{"formula": "the reaction CH2CHCCH* → CH2CHCC* + H* on Ru(10-15)", "xc": "r2SCAN+rVV10//rev-vdW-DF2", "remark": "not checked against measurements", "reaction energy with each species adsorbed separately [eV]": -0.57}
{"formula": "reaction MoO2(acac)2* → MoO2(acac)* + acac* on Mo(111)", "case": "acac: acetylacetonate", "xc": "RPBE//rev-vdW-DF2", "remark": "this method puts whole depositions too far uphill", "reaction energy with each species adsorbed separately [eV]": -1.12}